Formula; Symmetry; System; Method; Remark; Result
gaseous Mn(CO)2; -; name: dicarbonylmanganese; ωB97X-D3(BJ); -; "stockholder (Hirshfeld) charge on Mn 0.19 e; Hirshfeld charge on each CO ligand -0.09 e; Hirshfeld spin density on Mn 3.24; Hirshfeld spin population on each CO ligand -0.12"
H-terminated Si(111) (one H per surface Si atom); -; etch step (*Si)GeH(OH)2 → *Si(OH) + GeH(OH)(g) (GeH(OH) leaving), 1.15 nm² cell; transition-state theory on r2SCAN+rVV10; this method missed its lab check on barriers; "common logarithm of the barrier-crossing rate coefficient in s⁻¹ at 25 °C -6.6; common logarithm of the barrier-crossing rate coefficient in s⁻¹ at 250 °C 1.6; common logarithm of the barrier-crossing rate coefficient in s⁻¹ at 600 °C 6.0"
Al; Fm-3m; interstitial He at the 1/2⟨110⟩ 60° dislocation, Burgers vector 1/2⟨110⟩, line along ⟨110⟩, glide plane (111), one defect per 8.5 Å of line; r2SCAN on PBEsol geometries; this method missed its lab check; defect–dislocation binding energy, positive for attraction 1.36 eV
t-ZrO2:Ca (P42/nmc) with 3.12% Ca on the cation sublattice and 1.56% charge-compensating V_O on the O sublattice; -; clamped to the polar phase's (001) plane at -2% biaxial strain, in its own lowest orientation, one quasi-random Zr31CaO63 cell; LDA; the same calculation in r2SCAN+rVV10 missed its lab check; ΔE relative to the polar Pca2_1 film -17.6 meV per formula unit
an adlayer of CHC on Al-terminated Al3Ta(110); -; 1.4 nm² cell; r2SCAN+rVV10//rev-vdW-DF2; "not checked against measurements; the surface itself rearranges"; "adsorbate formation energy averaged over the layer, 2.9 nm⁻², with chemical potentials set by CH4(g) and H2(g) 3.49 eV; adsorbate formation energy averaged over the layer, 4.3 nm⁻², with chemical potentials set by CH4(g) and H2(g) 3.46 eV; adsorbate formation energy averaged over the layer, 7.2 nm⁻², with chemical potentials set by CH4(g) and H2(g) 3.58 eV"
interface-adjacent O vacancy for o-Hf0.5Zr0.5O2(100) on a-SiO2; -; 2.1 Å into the amorphous SiO2 from interface 2, at a site bonded to 2 Si; HSE06; "one site in one model; not converged with the cell's size; this method missed its lab check; includes rebonding"; ΔQ between the relaxed geometries of charge states +2 and 0 20.1 amu^½ Å
neutral Be atom interacting with a neutral Mg atom in vacuum; -; lowest electronic state found, head-on collision, by centre-of-mass energy; scalar-relativistic PBE0; not checked against measurements; "distance of closest approach at 1000 eV 0.2193 Å; distance of closest approach at 3000 eV 0.117 Å"
thermal ALD of Rh on Rh(111) from [RhCl(CO)2]2, then H2; -; doses: 10 Pa for 2 s then 100 Pa for 10 s, with 5 s purges; a mean-field microkinetic model on RPBE//rev-vdW-DF2 (worse than guessing on published processes); "this model missed its lab check; the model has no sink for the precursor's carbon, so any that stays limits growth"; ALD window lower temperature limit, 50–400 °C scan 75 °C
transition state for the gas-phase protolysis reaction Ga(CH3)3 + N2H4 → Ga(NH2NH)(CH3)2 + CH4; -; singlet path; ωB97X-D3(BJ); -; "H···C separation in the nascent bond 1.42 Å; Mayer bond order (MBO) of the H–C bond being formed 0.48"
ligand redistribution MoO2Br2(g) + AlH3(g) → MoH(O)2Br(g) + AlH2Br(g); -; -; PBE0-D3(BJ)//ωB97X-D3(BJ); not checked against measurements; ΔHr(T = 298 K) -25.2 kJ mol⁻¹
ZnSe; -; Ni at an interstitial site (Ni_i); r2SCAN; a lower state may be missing; "number of unpaired spins in charge state +2 2; number of unpaired spins in charge state +1 1; number of unpaired spins in charge state 0 0.0; Ni local moment for q = +2 (PAW sphere) 1.30 μ_B; Ni local moment for q = +1 (PAW sphere) 0.78 μ_B"
a 5-atom Rh cluster on W(110); -; lowest flat-lying form; r2SCAN+rVV10; -; "r_min(Rh-Rh) within the cluster 2.79 Å; min. distance to a surface tungsten atom 2.44 Å; Q_Bader of the cluster -3.12 e; net Hirshfeld spin moment of the cluster 0.0 μ_B; cluster/support interaction energy with the isolated cluster kept at its adsorbed geometry (positive for attraction) 26.62 eV"
polar orthorhombic (Pca21) ZrO2 with Ga on 6.25% of the cation sites and compensating vacancies on 1.56% of the O sites; -; (111) film at -1% biaxial strain, one quasi-random Zr30Ga2O63 cell, single domain, axis 1 the long one and 3 along the polarization as counted from fluorite; r2SCAN; "not checked against measurements; the polar phase is strongly distorted"; "second-order elastic constant C44 50 GPa; second-order elastic constant C55 50 GPa; second-order elastic constant C66 61 GPa"
pristine Cu(111) compared to a-SiO2 with a surface OH density of 4.1 per nm²; -; "initial uptake of dichlorobis(cyclopentadienyl)hafnium after the inhibitor acetylacetone (enol) (100 Pa; a layer with a one-molecule gap in each cell wherever it stays), precursor at 10 Pa"; transition-state theory on rev-vdW-DF2//r2SCAN+rVV10 (no better than guessing on published processes); "this method missed its lab check on sticking probabilities; first steps on ideal surfaces, not a film's selectivity; one patch of a glass that a learned potential made; the limits are for a further step that takes 1 s or no time; the reference surface relaxed to a lower form; the slab has a lower form; this approach missed its lab check on selectivity; uptake on Cu(111) is rough; uptake on SiO2 may be too low"; "lower limit of log10 r_uptake(Cu(111)) − log10 r_uptake(SiO2) at 150 °C -6.3; lower limit of log10 r_uptake(Cu(111)) − log10 r_uptake(SiO2) at 250 °C -6.2; lower limit of log10 r_uptake(Cu(111)) − log10 r_uptake(SiO2) at 350 °C -4.9; upper limit of log10 of the uptake rate on Cu(111) over that on SiO2 at 150 °C 0.6; upper limit of log10 of the uptake rate on Cu(111) over that on SiO2 at 250 °C 0.8; upper limit of log10 of the uptake rate on Cu(111) over that on SiO2 at 350 °C 1.0"
CoSi2(111) without adsorbates, its outer trilayer consisting of one Co plane between two Si planes; -; "surface Co atom (bonded to 7 Si, and to C of the adsorbate; 0.3 Å below the adsorbate-free surface's top heavy atom) beside reacted COS (split into CO (on Co) and S (on Co and Si)), coverage 0.91 per nm²"; PBEsol ΔSCF on r2SCAN+rVV10 geometries; "its lab check passed, but had no case like this; its calibration, in a metal, may not carry over; other products may be lower"; EB(Co 2p3/2) (EF = 0, calibrated to one experimental line) 779.12 eV
interstitial Ir in amorphous SiO2; -; charge +1, mean over cells' lowest sites; r2SCAN; "this method missed its lab check; a learned potential made the glass"; separation of the iridium atom from its closest neighbor 2.05 Å